Calculated properties

formula & functional & remark & thermochemical onset at 0 K [eV] \\
\hline
the gas-phase dissociative ionization e⁻ + Se(OH)(OEt) → Se(OEt)⁺ + OH + 2 e⁻ & B2GP-PLYP-D3(BJ)//ωB97X-D3(BJ) & not checked against measurements & 11.27 \\